{"compound": "LiFeVO4", "space_group": "Cmcm", "method": "r2SCAN+U", "density [g/cm3]": 3.83, "energy relative to competing phases [meV/atom]": 12}
{"compound": "Sr₂ScPaO₆", "space_group": "P2₁/c", "system": "no spin", "method": "r2SCAN", "density [g/cm3]": 6.24, "E_coh per atom [eV atom⁻¹]": 6.75}
{"compound": "CaCuGe", "space_group": "P6₃/mmc", "method": "r2SCAN", "density [g/cm3]": 4.75, "energy relative to competing phases [meV/atom]": 28, "E_coh per atom [eV atom⁻¹]": 3.77, "DOS at EF [per eV per atom]": 0.49}
{"compound": "RbMn₂AsS", "space_group": "Cmcm", "method": "r2SCAN+rVV10", "density [g/cm3]": 4.27, "energy relative to competing phases [meV/atom]": -36, "E_coh per atom [eV atom⁻¹]": 3.73}
{"compound": "Ba₃Sc₂O₅Cl₂", "space_group": "I4/mmm", "method": "r2SCAN", "density [g/cm3]": 4.96, "energy relative to competing phases [meV/atom]": -16, "E_coh per atom [eV atom⁻¹]": 5.95}
{"compound": "SrIn₂Ta₂O₇", "space_group": "C2/m", "method": "r2SCAN+rVV10", "density [g/cm3]": 7.64, "E_coh per atom [eV atom⁻¹]": 6.31}
{"compound": "iron digermanide", "space_group": "Fm-3m", "method": "r2SCAN", "density [g/cm3]": 6.92, "energy relative to competing phases [meV/atom]": 244, "E_coh per atom [eV atom⁻¹]": 3.93, "DOS at EF [per eV per atom]": 0.53, "observed": "FeGe2 (tetragonal, I4/mcm): density = 7.7 g/cm³"}
{"compound": "Y₂CuO₄", "space_group": "Cmce", "method": "r2SCAN+rVV10", "density [g/cm3]": 5.86, "energy relative to competing phases [meV/atom]": 4, "E_coh per atom [eV atom⁻¹]": 6.48}
{"compound": "thallium vanadium sulfide", "space_group": "I-43m", "method": "PBE", "density [g/cm3]": 5.81, "energy relative to competing phases [meV/atom]": -91, "E_coh per atom [eV atom⁻¹]": 3.58, "observed": "density = 6.24 g/cm³ (cubic)"}
{"compound": "PbMgGe₂O₆", "space_group": "P-3", "method": "r2SCAN+rVV10", "density [g/cm3]": 6.35, "E_coh per atom [eV atom⁻¹]": 5.05}
{"compound": "KCr₂O₄", "space_group": "P2₁/m", "method": "r2SCAN", "density [g/cm3]": 3.72, "E_coh per atom [eV atom⁻¹]": 5.00, "DOS at EF [per eV per atom]": 0.56}
{"compound": "sulfur dichloride", "space_group": "P2₁", "method": "r2SCAN+D4", "density [g/cm3]": 2.13}
{"compound": "Ta₆C₃O", "space_group": "R-3m", "method": "r2SCAN+rVV10", "density [g/cm3]": 14.25, "energy relative to competing phases [meV/atom]": 39, "E_coh per atom [eV atom⁻¹]": 8.62, "DOS at EF [per eV per atom]": 0.28}
{"compound": "ZnB₂S₄", "space_group": "Pc", "method": "r2SCAN", "density [g/cm3]": 3.25, "E_coh per atom [eV atom⁻¹]": 4.25}
{"compound": "Be₁₁CP₆", "space_group": "P1", "method": "r2SCAN+rVV10", "density [g/cm3]": 2.29, "energy relative to competing phases [meV/atom]": 65, "E_coh per atom [eV atom⁻¹]": 4.25}
{"compound": "GaTeCl", "space_group": "Pnnm", "method": "r2SCAN+rVV10", "density [g/cm3]": 4.49, "energy relative to competing phases [meV/atom]": -54, "E_coh per atom [eV atom⁻¹]": 3.16, "observed": "GaTeCl (phase not stated): density = 4.17 g/cm³"}